DFT results

With PET-OMat-S (machine-learned potential), we obtain for a neutral Nb vacancy in Nb2PtNi in I4/mmm (36-atom cell, from the pure elements) a defect formation energy of 2.0 eV.